Rh single atom on suspended monolayer h-BN with a single V_N defect, adsorption from the upper side, 71 sheet atoms per supercell / r2SCAN+rVV10 / E_HOMO vs. vacuum level on the side with the atom -5.34 eV / LUMO energy relative to the vacuum level on the atom's side -2.06 eV
Zr single atom on suspended monolayer h-BN with a single V_N defect, adsorption from the upper side, 71 sheet atoms per supercell / r2SCAN+rVV10 / E_HOMO vs. vacuum level on the side with the atom -3.67 eV / LUMO energy relative to the vacuum level on the atom's side -2.70 eV
one Re atom on free-standing monolayer 1H-WS2 with two S vacancies, one in each face and as close as they can be, where it lands, in a periodic sheet of 79 atoms / r2SCAN+rVV10 / E_HOMO vs. vacuum level on the side with the atom -5.33 eV / LUMO energy relative to the vacuum level on the atom's side -4.20 eV
Sn/1H-WS₂ free-standing monolayer with two adjacent top-face S monovacancies (one Sn atom), adsorption from the upper side, 79 sheet atoms per supercell / HSE06+rVV10 on r2SCAN+rVV10 geometries / E_HOMO vs. vacuum level on the side with the atom -5.64 eV / LUMO energy relative to the vacuum level on the atom's side -4.75 eV
one Mo atom on free-standing monolayer 1T-HfS2 with two S vacancies, one in each face and as close as they can be, where it lands, in a periodic sheet of 46 atoms / r2SCAN+rVV10 / E_HOMO vs. vacuum level on the side with the atom -5.17 eV / LUMO energy relative to the vacuum level on the atom's side -4.85 eV
one W adatom on free-standing monolayer 1H-MoS₂ with a 21.8° pentagon/heptagon tilt grain boundary (Mo-Mo bonded), adsorption site, 120-atom periodic sheet / HSE06+rVV10 on r2SCAN+rVV10 geometries (remark: the cell has a second, opposite boundary) / E_HOMO vs. vacuum level on the side with the atom -5.70 eV / LUMO energy relative to the vacuum level on the atom's side -5.01 eV
Ti (single atom) / free-standing pristine 1L 1T-ZrS₂, adsorption site, 48-atom periodic sheet / r2SCAN+rVV10 / E_HOMO vs. vacuum level on the side with the atom -4.94 eV / LUMO energy relative to the vacuum level on the atom's side -4.77 eV
isolated Fe atom on defective free-standing ML 1T-ZrS₂ (one V_S, upper S sublayer), adsorption from the upper side, 47 sheet atoms per supercell / HSE06+rVV10 on r2SCAN+rVV10 geometries / E_HOMO vs. vacuum level on the side with the atom -5.27 eV / LUMO energy relative to the vacuum level on the atom's side -4.97 eV
one Ir adatom on free-standing monolayer 1H-MoS₂ with two S vacancies, one per face at the closest possible separation, under 2% biaxial tensile strain, adsorption site, 79-atom periodic sheet / HSE06+rVV10 on r2SCAN+rVV10 geometries / E_HOMO vs. vacuum level on the side with the atom -5.95 eV / LUMO energy relative to the vacuum level on the atom's side -4.83 eV
one Ti atom on free-standing monolayer 1H-WSe2 with one Se vacancy in the upper face, where it lands from above, in a periodic sheet of 80 atoms / HSE06+rVV10 on r2SCAN+rVV10 geometries / E_HOMO vs. vacuum level on the side with the atom -5.24 eV / LUMO energy relative to the vacuum level on the atom's side -3.32 eV
one Rh atom on a free-standing 1H-MoTe₂ sheet with an O impurity on one Te site of the upper surface, adsorption from the upper side, 63 sheet atoms per supercell / r2SCAN+rVV10 / E_HOMO vs. vacuum level on the side with the atom -4.77 eV / LUMO energy relative to the vacuum level on the atom's side -4.29 eV
one Hf atom on free-standing monolayer 1H-WS2 with two S vacancies, one in each face and as close as they can be, where it lands, in a periodic sheet of 79 atoms / HSE06+rVV10 on r2SCAN+rVV10 geometries / E_HOMO vs. vacuum level on the side with the atom -5.51 eV / LUMO energy relative to the vacuum level on the atom's side -3.69 eV
one Ta atom on suspended single-layer 1H-MoS₂ containing one Mo vacancy, adsorption site, 80-atom periodic sheet / r2SCAN+rVV10 / E_HOMO vs. vacuum level on the side with the atom -6.11 eV / LUMO energy relative to the vacuum level on the atom's side -5.95 eV
1T-PtS₂ monolayer, free-standing, with adjacent upper-face and lower-face S vacancies at minimum separation and one Mo atom, adsorption site, 46-atom periodic sheet / HSE06+rVV10 on r2SCAN+rVV10 geometries / E_HOMO vs. vacuum level on the side with the atom -6.11 eV / LUMO energy relative to the vacuum level on the atom's side -5.32 eV
1T-PtSe₂ monolayer, free-standing, with adjacent upper-face and lower-face Se vacancies at minimum separation and one Mo atom, adsorption site, 46-atom periodic sheet / r2SCAN+rVV10 / E_HOMO vs. vacuum level on the side with the atom -5.40 eV / LUMO energy relative to the vacuum level on the atom's side -4.78 eV
one Al adatom on free-standing monolayer 1H-MoS₂ with two S vacancies, one per face at the closest possible separation, under 4% biaxial tensile strain, adsorption site, 79-atom periodic sheet / HSE06+rVV10 on r2SCAN+rVV10 geometries / E_HOMO vs. vacuum level on the side with the atom -6.01 eV / LUMO energy relative to the vacuum level on the atom's side -5.20 eV
Ru adatom on free-standing single-layer hexagonal BN with a four-atom vacancy (one N plus its three nearest neighbours) whose 6 rim atoms are singly H-terminated, adsorption site, 74-atom periodic sheet / HSE06+rVV10 on r2SCAN+rVV10 geometries / E_HOMO vs. vacuum level on the side with the atom -4.72 eV / LUMO energy relative to the vacuum level on the atom's side -2.47 eV
one Li atom on free-standing pristine monolayer 1H-MoS2, at 2% biaxial tension, where it lands, in a periodic sheet of 81 atoms / HSE06+rVV10 on r2SCAN+rVV10 geometries (remark: the spin state depends on the k-mesh) / E_HOMO vs. vacuum level on the side with the atom -4.48 eV / LUMO energy relative to the vacuum level on the atom's side -4.17 eV
one Ti atom on free-standing monolayer h-BN with a divacancy, where it lands, in a periodic sheet of 70 atoms / r2SCAN+rVV10 / E_HOMO vs. vacuum level on the side with the atom -3.78 eV / LUMO energy relative to the vacuum level on the atom's side -2.61 eV
one W atom on free-standing monolayer h-BN with a single B vacancy, at 2% biaxial tension, adsorption site, 71-atom periodic sheet / HSE06+rVV10 on r2SCAN+rVV10 geometries / E_HOMO vs. vacuum level on the side with the atom -4.59 eV / LUMO energy relative to the vacuum level on the atom's side -1.69 eV
isolated Ag atom on defective free-standing ML 1T-ZrS₂ (one V_S, upper S sublayer), adsorption from the upper side, 47 sheet atoms per supercell / r2SCAN+rVV10 (remark: the spin state depends on the k-mesh) / E_HOMO vs. vacuum level on the side with the atom -5.16 eV / LUMO energy relative to the vacuum level on the atom's side -5.06 eV
one Ti atom adsorbed on a freestanding 1H-MoS₂ monolayer bearing one upper-surface V_S, at 6% biaxial tension, adsorption from the upper side, 80 sheet atoms per supercell / HSE06+rVV10 on r2SCAN+rVV10 geometries / E_HOMO vs. vacuum level on the side with the atom -5.88 eV / LUMO energy relative to the vacuum level on the atom's side -5.15 eV
one bismuth atom on an unsupported, defect-free monolayer of InSe, adsorption site, 64-atom periodic sheet / HSE06+rVV10 on r2SCAN+rVV10 geometries / E_HOMO vs. vacuum level on the side with the atom -5.47 eV / LUMO energy relative to the vacuum level on the atom's side -4.09 eV
single Al atom on a freestanding hexagonal-phase SiO₂ bilayer, pristine, adsorption site, 84-atom periodic sheet / r2SCAN+rVV10 / E_HOMO vs. vacuum level on the side with the atom -3.25 eV / LUMO energy relative to the vacuum level on the atom's side -2.51 eV
one Na atom on free-standing pristine monolayer 1T-ZrS2, where it lands, in a periodic sheet of 48 atoms / HSE06+rVV10 on r2SCAN+rVV10 geometries (remark: the spin state depends on the k-mesh) / E_HOMO vs. vacuum level on the side with the atom -4.55 eV / LUMO energy relative to the vacuum level on the atom's side -4.30 eV
one Sc atom on free-standing monolayer 1H-MoSe2 with one Mo vacancy, where it lands, in a periodic sheet of 80 atoms / HSE06+rVV10 on r2SCAN+rVV10 geometries / E_HOMO vs. vacuum level on the side with the atom -5.81 eV / LUMO energy relative to the vacuum level on the atom's side -4.91 eV
free-standing monolayer 1H-MoS2 with a vacancy of one Mo and three of its S neighbours (cut from the upper face), 77-atom periodic supercell / r2SCAN+rVV10 / highest filled level relative to the vacuum (upper face) -5.88 eV / lowest empty level relative to the vacuum (upper face) -4.88 eV
single Li atom on free-standing monolayer 1H-WS₂ with a V_WS6 vacancy complex (one W and its six S neighbours missing), adsorption site, 74-atom periodic sheet / r2SCAN+rVV10 / E_HOMO vs. vacuum level on the side with the atom -5.65 eV / LUMO energy relative to the vacuum level on the atom's side -5.23 eV
single Sn atom on freestanding InSe monolayer with one Se vacancy in the top Se layer, adsorption from the upper side, 63 sheet atoms per supercell / HSE06+rVV10 on r2SCAN+rVV10 geometries / E_HOMO vs. vacuum level on the side with the atom -5.92 eV / LUMO energy relative to the vacuum level on the atom's side -4.81 eV
1H-WS₂ monolayer, free-standing, with one top-side S point vacancy and one Co atom, adsorption from the upper side, 80 sheet atoms per supercell / HSE06+rVV10 on r2SCAN+rVV10 geometries / E_HOMO vs. vacuum level on the side with the atom -5.78 eV / LUMO energy relative to the vacuum level on the atom's side -4.11 eV
one Li atom on free-standing monolayer 1T-PtSe2 with two Se vacancies, one in each face and as close as they can be, where it lands, in a periodic sheet of 46 atoms / r2SCAN+rVV10 / E_HOMO vs. vacuum level on the side with the atom -4.96 eV / LUMO energy relative to the vacuum level on the atom's side -4.43 eV
1H-MoS₂ monolayer, free-standing, with one top-side S point vacancy and one Cu atom, adsorption from the upper side, 80 sheet atoms per supercell / r2SCAN+rVV10 / E_HOMO vs. vacuum level on the side with the atom -5.18 eV / LUMO energy relative to the vacuum level on the atom's side -4.82 eV